Computed values

## orthorhombic Y2W3O12 (space group Pbcn), (100) surface, ending in O over O and WO, from the bulk band edges
HSE results
E_vac − E_CBM: 3.09 eV

## YRh5 (space group P6/mmm), (10-11) surface, ending in Rh over Rh and Rh and, on the other side, ending in YRh2 over Rh
r²SCAN results
mean surface energy γ: 1.98 J/m²
tensile surface stress averaged over both faces and all in-plane directions: 2.3 N/m

## Sr2MnO4(100) surface (space group I4/mmm), top layer Sr2MnO4, then Sr2MnO4
r²SCAN+U results
local magnetic moment of the topmost Mn atoms: 3.15 Bohr magnetons

## MgRuO4(110) surface (space group P2/c), top layer 4 O, then Mg2Ru2, from the bulk band edges
r²SCAN results
ionization energy: 6.08 eV

## NiS6F2 (space group C2/m), (11-1) surface, ending in 2 S over F
r²SCAN+rVV10 results
mean in-plane tensile surface stress: 0.1 N/m

## InGaZnO4 (space group P2/m), Si on Ga's site next to a vacancy of In, an ordered alloy
r²SCAN results
remark: Si_Ga–v_In(+1) can rearrange into a lower defect; the host may rearrange around Si_Ga–v_In(+1); Si_Ga–v_In can rearrange into a lower defect; the host may rearrange around v_In(0)
pair binding energy (isolated defects minus complex) for (Si_Ga–V_In)• formed from Si_Ga• + V_In×: 0.33 eV

## LuH2Br (space group R-3m)
HSE results
calculated band gap of the monolayer: 2.40 eV

## Mg2Ge3O8(110) surface (space group C2/m), top layer O, then O and Mg, from the bulk band edges
r²SCAN results
E_vac − E_CBM: 3.83 eV

## Ca2MgAs2 (space group Cmc21), Li on the Mg site
r²SCAN+rVV10 with HSE06 band edges results
charge-state transition level (0/-) referenced to the VBM: 0.04 eV
charge-state transition level (0/-) under the CBM: 1.86 eV

## WGe2(102) surface (space group Pnma), top layer Ge, then Ge and Ge
r²SCAN results
mean in-plane tensile surface stress: 3.2 N/m

## β-Si3N4 (space group P63/m), C on Si's site next to O on N's site
HSE results
pair binding energy (isolated defects minus complex) for Fermi level at the valence band maximum: 1.34 eV
pair binding energy (isolated defects minus complex) for Fermi level in the middle of the gap: 1.78 eV

## InxGa1−xSe (x = 0.104) (space group P63/mmc), random solid solution
r²SCAN+rVV10 results
enthalpy of mixing: 5.3 meV per atom
regular solution parameter Ω: 0.114 eV per shared site
mass density: 5.07 g/cm3
excess volume over the linear Vegard interpolation between end members: 0.2 %

## chalcopyrite AgAlS2 (space group I-42d), Mg on the Al site
r²SCAN with HSE06 band edges results
number of unpaired spins in charge state 0: 1
number of unpaired spins in charge state -1: 0.00

## D022 Mn3Ge(112) surface, top layer Mn3Ge, then Mn3Ge
r²SCAN results
outward displacement of the outermost Ge atoms relative to the slab centre: 0.21 Å

## Co2Ni3Cu(100) surface (space group P4/mmm), top layer a half layer of Ni, then Co2Cu
r²SCAN results
outward displacement of the outermost Ni atoms relative to the slab centre: -0.11 Å

## BiSbTe3 (space group P2/m), Pb on the Bi site
HSE results
charge-state transition level (0/-) referenced to the VBM: 0.00 eV
charge-state transition level (0/-) under the CBM: 0.64 eV